| Compound | Case | Functional | Remark | Result |
|---|---|---|---|---|
| dimerized (100) face of Si0.5Ge0.5 (2×1 reconstruction, every dimer atom singly H-terminated) | reaction Ge-H* + SiCl4 → Ge-SiCl3* + HCl, 1.22 nm² cell | rev-vdW-DF2//r2SCAN+rVV10 | r2SCAN+rVV10 missed its lab check on barriers; one random arrangement of the alloy; other bonds change too | activation barrier (from the adsorbed state) 1.67 eV; transition-state energy (relative to the separated reactants) 1.37 eV |
| Ge(100) (2×1) reconstructed surface with every dimer atom capped by one H | reaction Mo(CO)6 → Mo(CO)5* + CO, 1.28 nm² cell | r2SCAN+rVV10 | this method missed its lab check on barriers | activation barrier (from the adsorbed state) 1.36 eV; transition-state energy (relative to the separated reactants) 0.91 eV |
| a-InGaZnO4 with an OH site density of 6.9 sites/nm² | reaction RuCp2 → Ru(C5H5)* + C5H5* (RuCp2 = bis(cyclopentadienyl)ruthenium), 1.16 nm² cell | rev-vdW-DF2//r2SCAN+rVV10 | r2SCAN+rVV10 missed its lab check on barriers; one patch of a glass that a learned potential made; other bonds change too; the saddle may be that of another motion; the slab has a lower form | activation barrier (from the adsorbed state) 2.65 eV; transition-state energy (relative to the separated reactants) 1.80 eV |
| a-HfO2 with an OH site density of 6.7 sites/nm² | reaction Si(nPr)Cl3 → Si(nPr)Cl2* + Cl* (Si(nPr)Cl3 = trichloro(propyl)silane), 1.19 nm² cell | optB88-vdW//r2SCAN+rVV10 | r2SCAN+rVV10 missed its lab check on barriers; a lower path may exist; includes a rearrangement of the surface; one patch of a glass that a learned potential made; other bonds change too | activation barrier (from the adsorbed state) 0.41 eV |
| β-Si3N4(0001) with 6.0 OH and 6.0 NH per nm², carrying the product of O-H* + Mo(PhEt)2 → O-Mo(PhEt)(PhEt·H)* | reaction Mo(PhEt)(PhEt·H)* + H2 → Mo(PhEt·H)(H2)* + PhEt (with the co-reactant's H-H bond parted), 1.50 nm² cell | HSE06-D3(BJ)//r2SCAN+rVV10 | not checked against measurements; a lower path may exist; from a constrained structure, not a true saddle; the products lie above the transition state; the reference surface relaxed to a lower form; the slab has a lower form; the surface rearranged as it relaxed | activation barrier (from the adsorbed state) 1.06 eV; transition-state energy (relative to the separated reactants) 0.97 eV |
| α-cristobalite SiO2(101) with 4.9 Si-H per nm² | reaction Si-H* + HfCp(NMe2)3 → Si-NMe2* + HfH(C5H5)(NMe2)2 (HfCp(NMe2)3 = (cyclopentadienyl)tris(dimethylamido)hafnium), 1.63 nm² cell | rev-vdW-DF2//r2SCAN+rVV10 | r2SCAN+rVV10 missed its lab check on barriers | activation barrier (from the adsorbed state) 0.85 eV; transition-state energy (relative to the separated reactants) 0.29 eV |
| Ru(0001), with a quarter layer of O in hcp hollows (2×2) | reaction [C6H6N]* + MoCl5 → Cl* + [C6H6N]MoCl4* at a full inhibitor layer of aniline (bound by aniline → C6H6N* + ½ H2; 4.0 per nm²), 1.76 nm² cell | rev-vdW-DF2//r2SCAN+rVV10 | not checked against measurements; an unconfirmed saddle; the adsorbed precursor is ionized, so this holds only at about one per cell | activation barrier (from the adsorbed state) 2.37 eV |
| bare cubic TaN(100), distorted | reaction Ru(EtCp)(dmpd) → C14H19Ru* + H* (by C-H scission, with the H going to the surface's N; Ru(EtCp)(dmpd) = (2,4-dimethylpentadienyl)(ethylcyclopentadienyl)ruthenium), 1.54 nm² cell | RPBE//r2SCAN+rVV10 | r2SCAN+rVV10 missed its lab check on barriers; a higher saddle may lie on the way; a structure isn't fully relaxed; crowded by its periodic images; its electronic state is in doubt; the adsorbed molecule has a nearly broken bond; the ideal slab's distortion is peculiar to this cell | activation barrier (from the adsorbed state) 1.12 eV |
| amorphous Al2O3 with 7.2 OH per nm² | reaction O-H* + Ru(dmpd)2 → O-Ru(dmpd)* + Hdmpd (Ru(dmpd)2 = bis(2,4-dimethylpentadienyl)ruthenium), 2.22 nm² cell | ωB97M-V//r2SCAN+rVV10 | r2SCAN+rVV10 missed its lab check on barriers; a lower path may exist; one patch of a glass that a learned potential made; the saddle may be that of another motion; the slab has a lower form | activation barrier (from the adsorbed state) 1.31 eV; transition-state energy (relative to the separated reactants) 0.08 eV |
| (110)-oriented silicon terminated with one hydrogen per topmost surface atom | reaction Si-H* + Ru(dmbd)(CO)3 → Si-Ru(CO)3(dmbd·H)* (Ru(dmbd)(CO)3 = tricarbonyl(2,3-dimethylbutadiene)ruthenium), 1.25 nm² cell | ωB97M-V//r2SCAN+rVV10 | r2SCAN+rVV10 missed its lab check on barriers | activation barrier (from the adsorbed state) 1.58 eV; transition-state energy (relative to the separated reactants) 1.03 eV |
| clean (111) surface of iridium | reaction RuCp2 → C10H9Ru* + H* (by C-H scission; RuCp2 = bis(cyclopentadienyl)ruthenium), 1.02 nm² cell | r2SCAN+rVV10 | this method missed its lab check on barriers; a higher saddle may lie on the way; crowded by its periodic images; the adsorbed molecule has a nearly broken bond | activation barrier (from the adsorbed state) 1.34 eV |
| a-MoO3 with 4.1 OH/nm² (Mo native oxide model) | reaction Ru(cymene)(chd) → Ru(cymene)* + chd (Ru(cymene)(chd) = (1,3-cyclohexadiene)(p-cymene)ruthenium), 1.46 nm² cell | r2SCAN+rVV10 | this method missed its lab check on barriers; a lower path may exist; from a constrained structure, not a true saddle; its electronic state is in doubt; one patch of a glass that a learned potential made | activation barrier (from the adsorbed state) 1.59 eV; transition-state energy (relative to the separated reactants) -0.38 eV |